Computed values

87R-silicon carbide, biaxially strained by -2.4% in the (11-20) plane by PET-OMat-S+D3(BJ) (machine-learned potential) → E_strain 21.08 meV atom⁻¹, mean in-plane normal stress in the tension-positive convention -13.93 GPa